LC-ωPBE-D3(BJ)/SMD//B3LYP-D4 predicts that Ge–Ge bond oxidation in GeH₂(GeH₃)-GeH₃ (a germanium cluster model) by H₂O₂ in aqueous solution (1 mol/L etchant, direct one-step oxidation, no extra explicit H2O) (remark: this method missed its lab check; a closed shell was kept, though an open one is lower) has a Gibbs energy of the transition state relative to the separated reactants (2 Ge-O bonds form, Ge-Ge breaks, O-O breaks and H transfer, 25 °C) of 221.5 kJ/mol. ωB97X-D3(BJ) gives the gas-phase ligand exchange IrCl(CO)3 + Al(N(CH3)2)3 → Ir(N(CH3)2)(CO)3 + Al(N(CH3)2)2Cl a Ir-Cl distance (reacting bond in the first reactant) of 2.33 Å, a Ir-Cl Mayer bond order (reacting bond in the first reactant) of 0.75, a Hirshfeld charge on the Ir in the first reactant of 0.00 e, a Al-N distance (reacting bond in the second reactant) of 1.78 Å, a Al-N Mayer bond order (reacting bond in the second reactant) of 1.11 and a Hirshfeld charge on the Al in the second reactant of 0.58 e. DFT-r2SCAN gives interstitial H in amorphous In2O3 (in cells of 150 atoms) (charge +1, as a hydroxyl whose O is bonded to In at 2.13 Å, In at 2.15 Å, In at 2.36 Å, with the next O 1.44 Å from H) (remark: a learned potential made the glass; this method's wavenumbers just missed their lab check) a harmonic O-H stretch wavenumber of 2262 cm-1, a O-H bond length of 1.040 Å and a Bader charge of H of 0.63 e. optB86b-vdW gives a single MoSe₂ layer (BcB) between a lower WSe₂ layer (AbA) and an upper WSe₂ layer (CbC) (stacking order: bottom → top, anions: uppercase, in-plane lattices: strained to match) (remark: not checked against measurements; sensitive to the choice of valence shells) an interlayer binding energy (per interface) of 25.17 meV/Å². r2SCAN+rVV10 gives the band of the Al-O stretch of O bonded to Al, Ga and Zn (mixed with the skeletal bend at Ga bonded to five O; one mode per cell) at the reacting site before the step O-AlMe(OiPr)* + H2O → O-Al(OH)(OiPr)* + CH4 (earlier: AlMe2(OiPr) monomer binds at O-H and loses Me as CH4) on a-InGaZnO₄ with 6.9 surface OH sites per nm² (cell area 1.2 nm²) (remark: such values missed their lab check in r2SCAN+rVV10; one small patch, and a learned potential made the glass) a harmonic wavenumber of 852 cm-1 and a harmonic wavenumber with D in place of H of 842 cm-1. PBEsol ΔSCF on r2SCAN geometries gives a missing Zn atom next to In replacing Zn in zincblende ZnSe (charge -1, atom: Se with 2 Zn at 2.42 Å and 1 In at 2.53 Å, 2.2 Å from the defect) (remark: such values missed their lab check, which had only other elements) a core-level Se 3d binding-energy shift (relative to the perfect crystal) of -0.54 eV. DFT-r2SCAN predicts that a Ga atom (bonded to 5 O; 3.92 Å from the defect) at an O vacancy (charge 0; the missing O was bonded to 1 In and 2 Ga; nearest metals Ga at 1.4 Å, In at 1.7 Å, Ga at 2.6 Å, Ga at 3.5 Å and Ga at 3.5 Å) in amorphous indium gallium oxide with an atomic In:Ga ratio of 1:5 (remark: not checked against measurements; a learned potential made the glass; includes a lasting rearrangement of the glass; with the core hole its sign may differ) has an initial-state Ga 1s binding-energy shift (relative to its element's mean in the defect-free film) of 0.01 eV and an initial-state Ga 1s binding-energy shift (relative to the same atom without the defect) of -0.01 eV. RPBE//rev-vdW-DF2 predicts that the reaction RuO(cymene)* → Ru(cymene)* + O* on Ru(10-15) precovered with 8.9 O per nm² (1.69 nm² cell, cymene: p-cymene) (remark: the layer rearranges into a higher form than its reference, and a lower one may exist; the layer has a lower arrangement that the search missed; the search may have missed a lower arrangement of the layer; the top lies below the separated reactants or products) has an activation barrier from the adsorbed reactant of -0.13 eV.